[LAK ΔSCF on r2SCAN geometries] amorphous In-Ga-Zn oxide (In:Ga:Zn = 3:1:1), Zn atom (with a share of the trapped electrons; neighbours O at 1.98, 1.99 and 2.04 Å; nearest metal In at 2.57 Å; 1.54 Å from the defect) at an O vacancy (charge 0; the missing O was bonded to 2 In and 2 Zn; nearest metals Zn at 1.5 Å, In at 1.9 Å, In at 2.3 Å, Zn at 2.3 Å and Zn at 3.5 Å) (remark: not checked against measurements; a learned potential made the glass; it may ionize in a larger cell): Zn 2p BE shift vs. mean Zn BE of the defect-free film = -0.07 eV
[r2SCAN ΔSCF] a-InGaZnO4 (cooling rate 3 K/ps), Zn atom (with a share of the trapped electrons; neighbours O at 1.98, 2.01 and 2.08 Å; nearest metal Ga at 2.50 Å; 1.42 Å from the defect) at an O vacancy with one H 2.4 Å away (charge -1; as H on metal; the missing O was bonded to 2 Ga and 1 Zn; the metals nearest to the vacant site are Zn at 1.4 Å, Ga at 1.4 Å, Ga at 2.0 Å, Zn at 3.4 Å and Zn at 3.7 Å) (remark: not checked against measurements; a learned potential made the glass; it may ionize in a larger cell; metals trap two of the electrons, and in HSE06 such forms are almost never as stable as charge +1; without the cell's charged background, about 0.2 eV higher per unit of positive charge): Zn 2p BE shift vs. mean Zn BE of the defect-free film = -0.35 eV
[r2SCAN ΔSCF] amorphous indium gallium zinc oxide with an atomic ratio of In:Ga:Zn = 1:2:1, Zn atom (neighbours O at 1.85, 1.88, 2.13 and 2.25 Å; nearest metal Ga at 3.03 Å; 2.21 Å from the defect) at an O vacancy (charge +2; the missing O was bonded to 2 Ga and 2 Zn; nearest metals Ga at 2.1 Å, Zn at 2.2 Å, Zn at 2.5 Å, Ga at 2.6 Å and Ga at 3.4 Å) (remark: not checked against measurements; a learned potential made the glass; without the cell's charged background, about 0.2 eV higher per unit of positive charge): Zn 2p BE shift vs. mean Zn BE of the defect-free film = 0.66 eV
[LAK ΔSCF on r2SCAN geometries] amorphous In-Zn oxide (In:Zn = 1:3), Zn atom (with a share of the trapped electrons; neighbours O at 1.98, 2.05 and 2.10 Å; nearest metal Zn at 2.45 Å; 4.29 Å from the defect) at interstitial H (charge -1; as a hydroxyl; nearest metals Zn at 2.4 Å, Zn at 2.4 Å, Zn at 2.7 Å, Zn at 2.8 Å and Zn at 2.9 Å) (remark: not checked against measurements; a learned potential made the glass; it may ionize in a larger cell; metals trap two of the electrons, and in HSE06 such forms are almost never as stable as charge +1; includes a lasting rearrangement of the glass; without the cell's charged background, about 0.2 eV higher per unit of positive charge): Zn 2p BE shift vs. mean Zn BE of the defect-free film = -0.13 eV
[r2SCAN ΔSCF] amorphous indium-zinc oxide (1:2 In:Zn), Zn atom (with a share of the trapped electrons; neighbours O at 1.96, 1.99 and 2.00 Å; nearest metal Zn at 2.72 Å; 3.24 Å from the defect) at an O vacancy holding one H (charge -1; as H on metal; the missing O was bonded to 2 In and 2 Zn; nearest metals Zn at 1.9 Å, In at 2.1 Å, In at 2.3 Å, Zn at 2.7 Å and Zn at 3.2 Å) (remark: not checked against measurements; a learned potential made the glass; it may ionize in a larger cell; metals trap two of the electrons, and in HSE06 such forms are almost never as stable as charge +1; without the cell's charged background, about 0.2 eV higher per unit of positive charge): Zn 2p BE shift vs. mean Zn BE of the defect-free film = -0.45 eV
[HSE06 ΔSCF on r2SCAN geometries] amorphous indium gallium zinc oxide with an atomic ratio of In:Ga:Zn = 2:1:3, Zn atom (with a share of the trapped electrons; neighbours O at 1.92, 1.97 and 1.97 Å; nearest metal In at 2.80 Å; 4.25 Å from the defect) at interstitial H (charge -1; as a hydroxyl; nearest metals Zn at 2.5 Å, In at 2.7 Å, Zn at 2.7 Å, Zn at 2.8 Å and In at 3.1 Å) (remark: not checked against measurements; a learned potential made the glass; metals trap two of the electrons, and in HSE06 such forms are almost never as stable as charge +1; includes a lasting rearrangement of the glass; without the cell's charged background, about 0.2 eV higher per unit of positive charge): Zn 2p BE shift vs. mean Zn BE of the defect-free film = 0.31 eV
[HSE06 ΔSCF on r2SCAN geometries] amorphous gallium-zinc oxide (5:1 Ga:Zn), Zn atom (with a share of the trapped electrons; neighbours O at 1.96, 2.00 and 2.09 Å; nearest metal Ga at 2.45 Å; 3.05 Å from the defect) at interstitial H (charge -1; as a hydroxyl; nearest metals Ga at 2.3 Å, Ga at 2.6 Å, Ga at 2.7 Å, Zn at 3.0 Å and Ga at 3.2 Å) (remark: not checked against measurements; a learned potential made the glass; metals trap two of the electrons; includes a lasting rearrangement of the glass; without the cell's charged background, about 0.2 eV higher per unit of positive charge): Zn 2p BE shift vs. mean Zn BE of the defect-free film = 0.00 eV
[PBEsol ΔSCF on r2SCAN geometries] elemental silicon-I, platinum-zinc pair (Pt_Si–Zn_Si), charge 0, atom: Zn with 3 Si at 2.35 Å and 1 Pt at 2.48 Å, part of the defect (remark: such values missed their lab check, which had only other elements; one k-point can split like atoms by about 0.3 eV): Zn 2p BE shift referenced to the zinc-on-silicon defect with charge -2 = 1.10 eV
[HSE06 ΔSCF on r2SCAN geometries] amorphous In-Ga-Zn oxide (In:Ga:Zn = 4:2:3), Zn atom (neighbours O at 1.90, 2.07 and 2.08 Å; H at 1.57 Å; nearest metal In at 3.07 Å; 1.57 Å from the defect) at an O vacancy holding one H (charge -1; as H on metal; the missing O was bonded to 3 In and 1 Zn; nearest metals In at 2.0 Å, In at 2.0 Å, Zn at 2.3 Å, In at 2.7 Å and Zn at 3.2 Å) (remark: not checked against measurements; a learned potential made the glass; it may ionize in a larger cell; metals trap two of the electrons, and in HSE06 such forms are almost never as stable as charge +1; without the cell's charged background, about 0.2 eV higher per unit of positive charge): Zn 2p BE shift vs. mean Zn BE of the defect-free film = -0.25 eV
[r2SCAN ΔSCF] amorphous gallium-zinc oxide (1:5 Ga:Zn), Zn atom (neighbours O at 1.90, 1.96, 1.96 and 2.01 Å; nearest metal Zn at 2.59 Å; 3.76 Å from the defect) at an O vacancy (charge +2; the missing O was bonded to 1 Ga and 2 Zn; nearest metals Ga at 2.4 Å, Zn at 2.7 Å, Zn at 2.7 Å, Zn at 2.7 Å and Zn at 2.8 Å) (remark: not checked against measurements; a learned potential made the glass; without the cell's charged background, about 0.2 eV higher per unit of positive charge): Zn 2p BE shift vs. mean Zn BE of the defect-free film = 0.31 eV
[LAK ΔSCF on r2SCAN geometries] amorphous indium-zinc oxide (1:1 In:Zn), Zn atom (neighbours O at 1.89, 1.97 and 2.06 Å; H at 1.60 Å; nearest metal Zn at 2.80 Å; 1.6 Å from the defect) at interstitial H (charge -1; as H on metal; nearest metals Zn at 1.6 Å, In at 2.0 Å, Zn at 2.4 Å, Zn at 2.7 Å and Zn at 3.1 Å) (remark: not checked against measurements; a learned potential made the glass; usually not the lowest form at this charge; includes a lasting rearrangement of the glass; without the cell's charged background, about 0.2 eV higher per unit of positive charge): Zn 2p BE shift vs. mean Zn BE of the defect-free film = -0.19 eV
[HSE06 ΔSCF on r2SCAN geometries] amorphous Ga-Zn oxide (Ga:Zn = 2:1), Zn atom (neighbours O at 1.93, 1.93, 2.05 and 2.25 Å; nearest metal Ga at 3.03 Å; 3.75 Å from the defect) at interstitial H (charge +1; as a hydroxyl; nearest metals Ga at 2.5 Å, Ga at 2.6 Å, Ga at 2.7 Å, Zn at 2.9 Å and Ga at 2.9 Å) (remark: not checked against measurements; a learned potential made the glass; includes a lasting rearrangement of the glass; without the cell's charged background, about 0.2 eV higher per unit of positive charge): Zn 2p BE shift vs. mean Zn BE of the defect-free film = 0.29 eV
[HSE06 ΔSCF on r2SCAN geometries] amorphous indium gallium zinc oxide with an atomic ratio of In:Ga:Zn = 1:3:6, Zn atom (neighbours O at 1.91, 1.98, 2.01 and 2.04 Å; nearest metal Ga at 2.87 Å; 2.41 Å from the defect) at interstitial H (charge +1; as a hydroxyl; nearest metals Zn at 2.4 Å, Zn at 2.4 Å, Zn at 2.5 Å, In at 2.8 Å and Ga at 2.8 Å) (remark: not checked against measurements; a learned potential made the glass; includes a lasting rearrangement of the glass; without the cell's charged background, about 0.2 eV higher per unit of positive charge): Zn 2p BE shift vs. mean Zn BE of the defect-free film = 0.08 eV
[HSE06 ΔSCF on r2SCAN geometries] amorphous indium gallium zinc oxide with an atomic ratio of In:Ga:Zn = 5:1:3, Zn atom (with a share of the trapped electrons; neighbours O at 1.98, 2.00 and 2.04 Å; nearest metal In at 2.58 Å; 2.99 Å from the defect) at interstitial H (charge -1; as a hydroxyl; nearest metals In at 2.5 Å, In at 2.6 Å, In at 2.6 Å, Ga at 2.7 Å and Zn at 3.0 Å) (remark: not checked against measurements; a learned potential made the glass; it may ionize in a larger cell; metals trap two of the electrons, and in HSE06 such forms are almost never as stable as charge +1; without the cell's charged background, about 0.2 eV higher per unit of positive charge): Zn 2p BE shift vs. mean Zn BE of the defect-free film = -0.18 eV
[PBEsol ΔSCF on HSE06 geometries] a-Al2O3 on a-InGaZnO4, Zn atom (bonded to 1 H at 1.63 Å and 3 O at 1.97 to 2.03 Å; bonded to the added H; 5.9 Å into the amorphous InGaZnO4 from the interface) at an O vacancy with added 2 H (charge +2; 6.8 Å into the amorphous InGaZnO4 from the interface) in a stack (remark: atoms' shifts narrowly missed their lab check; one small model of the interface; includes a wider rearrangement of the stack; atoms move off their sites): XPS binding-energy shift of Zn 2p from the same atom's defect-free value = 0.47 eV, Zn 2p core-level shift in the initial-state approximation, with respect to the same atom in the absence of the defect = 0.90 eV, final-state contribution to the Zn 2p core-level shift relative to the same atom without the defect = -0.43 eV
[HSE06 ΔSCF on r2SCAN geometries] amorphous indium gallium zinc oxide with an atomic ratio of In:Ga:Zn = 1:1:2, Zn atom (neighbours O at 1.97, 2.03, 2.03, 2.12 and 2.31 Å; nearest metal Zn at 2.99 Å; 2.79 Å from the defect) at an O vacancy (charge +2; the missing O was bonded to 4 In; nearest metals In at 2.3 Å, In at 2.4 Å, In at 2.4 Å, Zn at 2.8 Å and In at 3.3 Å) (remark: not checked against measurements; a learned potential made the glass; includes a lasting rearrangement of the glass; without the cell's charged background, about 0.2 eV higher per unit of positive charge): Zn 2p BE shift vs. mean Zn BE of the defect-free film = 0.32 eV
[r2SCAN ΔSCF on HSE06 geometries] a-HfO2 on a-In3GaZn2O8, Zn atom (bonded to 3 O at 1.86 to 1.92 Å; 1.3 Å from the defect's centre; 1.5 Å into the amorphous In3GaZn2O8 from the interface) at an O vacancy with added 2 H (charge +4; 0.3 Å into the amorphous In3GaZn2O8 from the interface) in a stack (remark: atoms' shifts narrowly missed their lab check; one small model of the interface; includes a wider rearrangement of the stack; the passivant doesn't stay bonded at the defect): XPS binding-energy shift of Zn 2p from the same atom's defect-free value = 1.80 eV
[LAK ΔSCF on r2SCAN geometries] amorphous gallium-zinc oxide (1:2 Ga:Zn), Zn atom (with a share of the trapped electrons; neighbours O at 1.98, 2.12 and 2.34 Å; nearest metal Zn at 2.40 Å; 3.78 Å from the defect) at interstitial H (charge -1; as a hydroxyl; nearest metals Ga at 2.4 Å, Ga at 2.5 Å, Zn at 2.8 Å, Ga at 2.8 Å and Zn at 3.3 Å) (remark: not checked against measurements; a learned potential made the glass; it may ionize in a larger cell; metals trap two of the electrons, and in HSE06 such forms are almost never as stable as charge +1; includes a lasting rearrangement of the glass; without the cell's charged background, about 0.2 eV higher per unit of positive charge): Zn 2p BE shift vs. mean Zn BE of the defect-free film = -0.34 eV
[HSE06 ΔSCF on r2SCAN geometries] cubic zinc(II) selenide, aluminum at the zinc position (Al_Zn), charge +1, atom: Zn with 4 Se at 2.44 to 2.51 Å, 4.0 Å from the defect (remark: such values missed their lab check, which had only other elements): Zn 2p BE shift vs. pristine crystal = 0.41 eV
[r2SCAN ΔSCF] amorphous indium gallium zinc oxide with an atomic ratio of In:Ga:Zn = 5:1:6, Zn atom (with a share of the trapped electrons; neighbours O at 1.96, 2.07 and 2.07 Å; nearest metal Zn at 2.75 Å; 1.81 Å from the defect) at an O vacancy with one H 3.3 Å away (charge -1; as H on metal; the missing O was bonded to 2 In and 2 Zn; the metals nearest to the vacant site are In at 1.6 Å, Zn at 1.8 Å, Zn at 2.0 Å, Zn at 2.3 Å and Zn at 3.6 Å) (remark: not checked against measurements; a learned potential made the glass; it may ionize in a larger cell; metals trap two of the electrons, and in HSE06 such forms are almost never as stable as charge +1; without the cell's charged background, about 0.2 eV higher per unit of positive charge): Zn 2p BE shift vs. mean Zn BE of the defect-free film = -0.15 eV
[r2SCAN ΔSCF] amorphous gallium-zinc oxide (1:1 Ga:Zn), Zn atom (neighbours O at 1.91, 2.01 and 2.06 Å; H at 1.64 Å; nearest metal Zn at 2.87 Å; 1.64 Å from the defect) at an O vacancy holding one H (charge -1; as H on metal; the missing O was bonded to 2 Ga and 1 Zn; nearest metals Ga at 1.4 Å, Ga at 2.0 Å, Zn at 2.0 Å, Ga at 3.3 Å and Ga at 3.5 Å) (remark: not checked against measurements; a learned potential made the glass; metals trap two of the electrons; includes a lasting rearrangement of the glass; without the cell's charged background, about 0.2 eV higher per unit of positive charge): Zn 2p BE shift vs. mean Zn BE of the defect-free film = 0.18 eV
[HSE06 ΔSCF on r2SCAN geometries] amorphous indium-zinc oxide (2:1 In:Zn), nearest metal to an H on metal at an O vacancy holding two H (charge 0) (remark: not checked against measurements; a learned potential made the glass; some sites include a lasting rearrangement of the glass): Zn 2p XPS binding-energy shift from the element's average in the defect-free film (mean over 4 Zn-occupied sites) = 0.17 eV, lowest shift in Zn 2p core-electron binding energy (ΔCEBE) among 4 zinc sites, measured from the zinc mean in the defect-free film = 0.03 eV, Zn 2p binding energy minus its mean over Zn atoms in the defect-free film, highest of 4 sites where the atom in question is Zn = 0.31 eV, 1-sigma scatter of the Zn 2p core-electron binding energy shift (ΔCEBE) across 4 sites where the atom concerned is zinc = 0.12 eV
[HSE06 ΔSCF on r2SCAN geometries] amorphous indium gallium zinc oxide with an atomic ratio of In:Ga:Zn = 1:4:1, Zn atom (neighbours O at 1.84, 1.85 and 1.98 Å; nearest metal In at 3.07 Å; 3.83 Å from the defect) at an O vacancy (charge +2; the missing O was bonded to 1 In and 2 Ga; nearest metals Ga at 2.1 Å, In at 2.1 Å, Ga at 2.6 Å, Ga at 3.0 Å and In at 3.5 Å) (remark: not checked against measurements; a learned potential made the glass; without the cell's charged background, about 0.2 eV higher per unit of positive charge): Zn 2p BE shift vs. mean Zn BE of the defect-free film = 0.74 eV
[LAK ΔSCF on r2SCAN geometries] amorphous In-Ga-Zn oxide (In:Ga:Zn = 2:1:1), Zn atom (neighbours O at 1.82, 1.95, 2.01 and 2.12 Å; nearest metal Ga at 2.83 Å; 3.87 Å from the defect) at interstitial H (charge +1; as a hydroxyl; nearest metals Zn at 2.5 Å, In at 2.5 Å, Ga at 2.7 Å, In at 2.7 Å and In at 2.9 Å) (remark: not checked against measurements; a learned potential made the glass; includes a lasting rearrangement of the glass; without the cell's charged background, about 0.2 eV higher per unit of positive charge): Zn 2p BE shift vs. mean Zn BE of the defect-free film = -0.05 eV